DFT results

Crystal; Case; Method; Remark; ¹¹⁵In NQCC (C_Q) [MHz]; Electric-field-gradient (EFG) asymmetry η
amorphous In-Zn mixed oxide with a molar In-to-Zn ratio of 2:1; In atom (bonded to 6 O at 2.09 to 2.37 Å), non-defective cell, melt-quench realization 3; r²SCAN; "such values missed their lab check, which had only other elements; a learned potential made the glass"; -225; 0.45